First-principles data

the conversion of adsorbed CH₃NC(CH₂)NCH₃ and adsorbed oxygen into adsorbed CH₃NC(CH₂)NCH₂ and adsorbed OH on Ru(101̄1) was studied in optB88-vdW//rev-vdW-DF2 (remark: the same calculation in rev-vdW-DF2 missed its lab check), where its activation energy Ea (reference: reactants adsorbed separately) equals 1.36 eV.
Within optB88-vdW//rev-vdW-DF2, the conversion of adsorbed CH₂CH and adsorbed oxygen into adsorbed CH₂C and adsorbed OH on Mo(321) (remark: the same calculation in rev-vdW-DF2 missed its lab check) is found to have an activation energy Ea (reference: reactants adsorbed separately) of 1.19 eV.
Within r²SCAN+rVV10//rev-vdW-DF2, the Ir(111) surface reaction step Zn(C₂H₅)(s) + IrF₆(s) → Zn(C₂H₅)F(s) + IrF₅(s), with (s) denoting an adsorbed surface species (remark: the same calculation in rev-vdW-DF2 missed its lab check; a lower minimum lies just before the saddle) is found to have an activation energy Ea (reference: reactants adsorbed separately) of 0.64 eV.
Within rev-vdW-DF2, the elementary step cyclo[CCHCH(O)CHCHCH]* + O* -> cyclo[CCCH(O)CHCHCH]* + OH* on the Rh(211) surface (remark: this method missed its lab check) is found to have an activation energy Ea (reference: reactants adsorbed separately) of 1.22 eV.